pristine Cu(111), surface Cu atom (bonded to 9 Cu, and to P of the adsorbate; 0.1 Å above the adsorbate-free surface's top heavy atom) beside intact adsorbed PCl3, coverage 1.14 per nm² / r²SCAN+rVV10 (remark: at best metastable, as a reacted form is lower) / minimum Cu–Cu bond length 2.52 angstrom / largest bonded Cu–Cu distance 2.54 angstrom / distance from surface Cu to the bonded P atom of the adsorbate 2.18 angstrom